We ran r²SCAN on a Zn atom (bonded to 5 O; 3.92 Å from the defect) at an O vacancy (charge 0; the missing O was bonded to 1 In, 2 Ga and 1 Zn; nearest metals Zn at 1.5 Å, Ga at 1.7 Å, Ga at 2.3 Å, In at 2.4 Å and Ga at 3.7 Å) in a-InGaZnO4 (low density, 5.53 g/cc) (remark: such values missed their lab check; a learned potential made the glass) and found that its quadrupole coupling C_Q of ⁶⁷Zn is 30.5 MHz and its field-gradient asymmetry η is 0.76.